Calculated properties

MoC [F-43m] was studied in PET-MAD-S 1.6 (machine-learned potential), where its volume equals 12.8 Å³/atom.
CoNiSi4 [P4/mmm] was studied in PBE, where its volume equals 13.0 Å³/atom.